LAK on r2SCAN geometries predicts that an O atom (bonded to 2 In and 1 Zn; 2.94 Å from the defect) at an O vacancy holding two H (charge +2; as one H on metal and a hydroxyl; the missing O was bonded to 2 In, 1 Ga and 1 Zn; nearest metals Zn at 2.0 Å, Ga at 2.1 Å, In at 2.6 Å, In at 2.7 Å and Ga at 3.3 Å) in a-InGaZnO₄ at a low density of 4.75 g/cm³ (remark: such values missed their lab check; a learned potential made the glass) has a ¹⁷O quadrupole coupling constant (C_Q) of 5.30 MHz.